Within GGA-PBE, Al₉Co₃Si (space group P6₃/mmc, No. 194) is found to have a formation energy of -0.4 eV/atom.
Within TPSS, SiGeO₄ (space group Cmmm, No. 65) is found to have a formation energy of -2.2 eV/atom.
Al₂B₂N₃As (space group R3m, No. 160) was studied in PBE+D3(BJ), where its formation energy equals -0.6 eV/atom.
Within MACE-MPA-0 (machine-learned potential), AlGa (space group R-3m, No. 166) is found to have a formation energy of 0.0 eV/atom.